| crystal | case | functional | remark | result |
|---|---|---|---|---|
| elementary step CH3CH(CH3)OH* + * → CH3CH(CH2)OH* + H* on Mo(110) | - | RPBE//rev-vdW-DF2 | - | activation barrier from the adsorbed reactant 0.97 eV; energy of the transition state relative to the gas-phase reactant 0.84 eV |
| transfer of one hydrogen atom from a ligand of adsorbed Ru(acac)3 onto the Ru(10-15) surface to leave adsorbed Ru(CH3C(O)CHC(CH2)O)(acac)2 | acac: acetylacetonate | RPBE//rev-vdW-DF2 | - | activation barrier from the adsorbed reactant 0.73 eV; energy of the transition state relative to the gas-phase reactant -0.71 eV |
| elementary step Rh(CH2CHCH2)3* → Rh(CH2CHCH2)2* + CH2CHCH2* on Rh(111) at an H precoverage of 12.7 nm⁻² | surface cell area 1.57 nm² | r2SCAN+rVV10//rev-vdW-DF2 | the same calculation in rev-vdW-DF2 missed its lab check on clean surfaces' barriers; DFT didn't follow the whole path; the slab's lower magnetic state isn't used | activation barrier from the adsorbed reactant 0.24 eV |
| elementary step CH3C(CH)OH* + * → CH3C(CH)O* + H* on Ir(111) | - | r2SCAN+rVV10//rev-vdW-DF2 | the same calculation in rev-vdW-DF2 missed its lab check | activation barrier from the adsorbed reactant 0.66 eV |